Computed values

Task: estimate the ωB97M-V//r2SCAN+rVV10 with a CCSD(T) cluster correction result for the etch step (*CH2)2(*O)SiF + CH3F(g) → (*CH2)(*O)SiF2 + *CH2(CH3) (CH3F breaking the Si-C back bond; CH2 in place of two of the site's O neighbours) on hydroxylated α-cristobalite SiO₂(101) with 4.9 single silanols per nm² (surface unit cell of 1.63 nm²) (remark: r2SCAN+rVV10 missed its lab check on barriers).
Answer: intrinsic barrier from the adsorbed state 3.72 eV, saddle-point energy relative to the separated reactants 3.29 eV and reverse reaction barrier 2.14 eV

Q: What does HSE06-D3(BJ)//r2SCAN+rVV10 give for the reaction SiH2CH3* + H* → SiH2* + CH4(g) (elimination from an adsorbed fragment; the group's CH3 leaves with the other site's H) at two bonded surface atoms (Si-SiH2CH3 and Si-H) on otherwise H-covered Si(110) (1.25 nm² cell) (remark: not checked against measurements)?
A: The energy barrier is 2.81 eV.

Q: What does rev-vdW-DF2//r2SCAN+rVV10 give for the reaction N-H* + PCl3 → N-PCl2* + HCl on amorphous Si₃N₄ film surface with NH₂ and NH site densities of 4.3 and 4.3 nm⁻², respectively (1.16 nm² surface unit cell) (remark: r2SCAN+rVV10 missed its lab check on barriers; its edge-sharing tetrahedra may be unusually reactive; one patch of a glass that a learned potential made; the adsorbed molecule has a nearly broken bond; the slab has a lower form)?
A: The transition-state energy relative to the adsorbed state is 0.38 eV.